DFT results

Within r2SCAN meta-GGA, an O atom (bonded to 1 In and 2 Ga; 2.95 Å from the defect) at interstitial H (charge -1; as H on metal; nearest metals Ga at 1.6 Å, Zn at 2.1 Å, Ga at 3.2 Å, Zn at 3.4 Å and In at 3.7 Å) in low-density amorphous InGaZnO$_4$ (4.75 g/cm³) (remark: such values missed their lab check; a learned potential made the glass; usually not the lowest form at this charge) is found to have a ¹⁷O quadrupole coupling constant (C_Q) of 4.86 MHz and an electric-field-gradient (EFG) asymmetry η of 0.43.